We ran r²SCAN on a Zn atom (bonded to 4 O; 3.97 Å from the defect) at an O vacancy with one H 3.8 Å away (charge -1; as H on metal; the missing O was bonded to 1 In, 1 Ga and 2 Zn; the metals nearest to the vacant site are Zn at 1.6 Å, In at 1.6 Å, Zn at 2.1 Å, Zn at 2.4 Å and Ga at 2.9 Å) in amorphous indium gallium zinc oxide with an atomic ratio of In:Ga:Zn = 1:1:4 (remark: not checked against measurements; a learned potential made the glass; it may ionize in a larger cell; metals trap two of the electrons, and in HSE06 such forms are almost never as stable as charge +1; without the cell's charged background, about 0.2 eV higher per unit of positive charge; with the core hole its sign may differ) and found that its Zn 1s binding energy shift without final-state effects, relative to the Zn average in the defect-free film is 0.16 eV and its defect-induced initial-state shift in the Zn 1s binding energy of the same atom is 0.01 eV.

We ran DD-r2SCAN on Cd_{Zr} in monoclinic ZrO2 [P21/c] (spin state with total moment 0 μB for defect charge 0 and 1 μB for defect charge -1) (remark: one charge is never the lowest (negative U)) and found that its charge-state transition level (0/-) referenced to the VBM is 1.84 eV and its charge-state transition level (0/-) under the CBM is 4.17 eV.

When an O atom (bonded to 1 Ga and 2 Zn; 2.72 Å from the defect) at an O vacancy with one H 2.9 Å away (charge -1; as H on metal; the missing O was bonded to 3 Ga; the metals nearest to the vacant site are Ga at 1.5 Å, Ga at 1.6 Å, Ga at 2.1 Å, Ga at 3.1 Å and Ga at 3.5 Å) in amorphous GaZnO_x (Ga/Zn = 5/1) is calculated with LAK on r2SCAN geometries (remark: such values missed their lab check; a learned potential made the glass; metals trap two of the electrons), the ¹⁷O QCC (C_Q) is 5.06 MHz.

When gaseous MoF2(OH) (name: difluoro(hydroxo)molybdenum) is calculated with binary-encounter-Bethe (BEB) theory on G0W0 levels//ωB97X-D3(BJ) (remark: not checked against measurements), the total electron-impact ionization cross section at the peak is 9.41 Å² and the peak position of the electron-impact ionization cross section is 97 eV.

We ran LAK on r2SCAN geometries on an O atom (bonded to 1 In and 2 Ga; 3.39 Å from the defect) at interstitial H (charge -1; as a hydroxyl; nearest metals Ga at 2.4 Å, Ga at 2.6 Å, Zn at 2.7 Å, Ga at 2.8 Å and In at 3.0 Å) in amorphous indium gallium zinc oxide with an atomic ratio of In:Ga:Zn = 1:4:1 (remark: such values missed their lab check; a learned potential made the glass; it may ionize in a larger cell; metals trap two of the electrons, and in HSE06 such forms are almost never as stable as charge +1) and found that its ¹⁷O QCC (C_Q) is 5.29 MHz.

We ran ωB97X-D3(BJ) on gaseous W(CO)4(NMe3)⁺ (doublet, rearranged, cation of: tetracarbonyl(trimethylamine)tungsten) and found that its shortest tungsten–carbon distance is 2.019 Å and its r(W-N) is 2.220 Å.

We ran HSE06 ΔSCF on r2SCAN+rVV10 geometries on a Ga atom (in C4H10GaO3; bonded to O and C, and to 2 O of the surface) of the adsorbed product of the step O-GaEt2* + O3 → O-GaEt(OOOEt)* (earlier: GaEt3 binds at O-H and loses Et as C2H6) on (101) surface of α-cristobalite SiO2 with a single-silanol density of 4.9 nm⁻² (surface coverage 0.61 nm⁻²) (remark: not checked against measurements; the product may have lower forms) and found that its Ga 2p3/2 core-level binding-energy shift relative to Ga bonded to 3 C in gaseous GaEt3 is 0.70 eV.

We ran rev-vdW-DF2 on NiCl2 adsorbed on Ni-terminated δ-Ni2Si(100) (axes b < a < c) precovered with 22.9 Ni per nm² (surface cell area 1.05 nm²) (remark: a bond is so stretched that an adsorbate may be little more than its pieces; an adsorbed state may be short-lived; it may split as it lands) and found that its net atoms-in-molecules (AIM) charge of the adsorbate is -0.72 e, its Δφ on adsorption is 0.25 eV and its upper end of the adsorbate's harmonic vibrational spectrum is 249 cm^-1.

We ran HSE06 on Co on Al's site in wurtzite AlN [P63mc] (charge 0, spin 2, about Cs symmetry, nucleus: Al with 4 N at 1.88 to 1.90 Å, 3.12 Å from the atom with the most spin, mean of 2 alike) (remark: the isotropic part lacks core polarization) and found that its principal ²⁷Al hyperfine coupling of smallest magnitude is 0.45 MHz, its aluminum-27 A-tensor principal value ranked second by magnitude is 0.82 MHz and its aluminum-27 A-tensor principal value with the largest magnitude is 2.57 MHz.

We ran PBEsol on HSE06 geometries on the Ge_{Si}–Be_{Si} pair in 4H-SiC [P63mc] (4H polytype, charge -1, spin 1/2, on the hexagonal site of Si and the hexagonal site of Si, about C1 symmetry, nucleus: C with 3 Si at 1.85 to 1.86 Å, with the most spin) and found that its ¹³C isotropic hyperfine parameter a_iso is 48.4 MHz, its dipolar part of the ¹³C hyperfine interaction, (A∥ − A_iso)/2 is 38.1 MHz and its spin-up minus spin-down electron count in the atom's Voronoi cell is 0.412 electrons.

When an ordered monolayer of the carboxylic acid C19H38O2 (R-COOH → RCOO* + ½ H2, R = octadecyl) on bare Ru(0001) (5.29 molecules per nm², 1 per cell) is calculated with r2SCAN+rVV10 on rev-vdW-DF2 geometries (remark: this kind of calculation missed its lab check; such changes were mostly too negative), the change in work function after coating (Δφ) is -1.82 eV.

We ran HSE06 on the F_{O}–C_{O} pair in ferroelectric orthorhombic HfO2 (charge 0, spin 1/2, on the O site with 3 Hf at a mean 2.10 Å and the O site with 4 Hf at a mean 2.18 Å, about C1 symmetry, nucleus: O with 4 Hf at 2.12 to 2.25 Å, 2.56 Å from the atom with the most spin) (remark: this charge is never the stable one; the electron may be partly the host's own) and found that its p-projected spin magnetization within the atom's PAW sphere is 0.044 electrons.